DFT results

monoclinic HfO2 (P21/c), N on O's site next to interstitial H, on the O site with 4 Hf neighbours at a mean 2.20 Å, net spin 1 μB at charge -1 and 0 μB at charge -2, in a metastable form at charge -1 by HISS (remark: one charge is never the lowest (negative U); the pair isn't bound at some charges; such values missed their lab check) -> relaxation energy (charge -1, from the geometry of charge -2) 1.87 eV, relaxation energy (charge -2, from the geometry of charge -1) 2.15 eV